PBE run on NaLaZr2O6 in P4/mmm, at 4 GPa (remark: doubtful) finished: hole mass (harmonic mean over directions) = 1.752 m_e
WC run on monoclinic Ga3AlO6 in Cm, [100]–[010] shear strain: +1.5% finished: hole mass (harmonic mean over directions) = 3.367 m_e
LDA run on hexagonal WMoS4 in P-6m2, (0001)-plane biaxial strain: +1.5%, cell clamped out of plane finished: hole mass (harmonic mean over directions) = 0.629 m_e
PBE run on triclinic Na2H4NiSe2O10 in P-1 (remark: doubtful: the differences between the cells may be largely numerical noise or rounding) finished: hole mass (harmonic mean over directions) = 7.090 m_e